Computed values

2H-MoSe2:Fe (P63/mmc, [Fe] = 6.7×10²⁰ cm⁻³, 4.17% of Mo sites), no SOC, bulk layered, periodic neutral dopants at the undoped r2SCAN+rVV10 lattice constants, mm2 site / TASK on r2SCAN+rVV10 geometries (remark: not checked against measurements; another form is close in energy, and other methods may prefer it) / theoretical mean energy of the majority-spin Fe d level in the gap (above the valence band edge) 0.50 eV / theoretical bottom of the majority-spin Fe d level in the gap (above the valence band edge) 0.44 eV / theoretical top of the majority-spin Fe d level in the gap (above the valence band edge) 0.57 eV / filling of the majority-spin Fe d level in the gap 0.0 % / share on Fe of the majority-spin Fe d level in the gap 30 %